Computed values

Si in #227, sheared along [11-2] on (111), cell otherwise free to relax by r2SCAN => true shear stress τ at γ = 42% 9.09 GPa, true shear stress τ at γ = 45.5% 8.84 GPa
non-crystalline SiO₂ with 4.1 surface OH groups per square nanometer, Mo(CO)6 adsorbed on a full inhibitor layer of butyltrihydroxysilane (bound by Si(nBu)(OH)3 + H* → SiC4H11O2* + H2O; 2.8 per nm²), 1.45 nm² periodic slab model by transition-state theory on optB88-vdW//r2SCAN+rVV10 (remark: not checked against measurements; one patch of a glass that a learned potential made; the slab has a lower form; with estimated vibrations) => activation energy of non-dissociative desorption at 250 °C (Arrhenius) 0.80 eV, log10[k_des,mol (s⁻¹)] at 150 °C 6.8, log10[k_des,mol (s⁻¹)] at 250 °C 8.7, log10[k_des,mol (s⁻¹)] at 350 °C 9.9
zinc-blende GaAs, As(Ga) center, charge +1, spin 1/2, about Td symmetry, nucleus: Ga with 4 As at 2.45 to 2.46 Å, 6.18 Å from the atom with the most spin, mean of 12 alike by DD-PBE0 on HSE06 geometries => site spin magnetisation (Voronoi-cell integration) 0.000 electrons
the reaction cyclo[C(CHC)CCHCHCH]* → cyclo[C(CHC)CCCHCH]* + H* on Al-terminated RuAl(100) by harmonic transition-state theory on r2SCAN+rVV10//rev-vdW-DF2 (remark: the same calculation in rev-vdW-DF2 missed its lab check on barriers) => log₁₀ of the forward rate constant k_f (s⁻¹) at 200 °C 0.4, log₁₀ of the forward rate constant k_f (s⁻¹) at 300 °C 2.8, log₁₀ of the forward rate constant k_f (s⁻¹) at 400 °C 4.5, log10 of the reverse rate coefficient in s⁻¹ per surface site at 300 °C, for unit coverages of the reacting species 5.0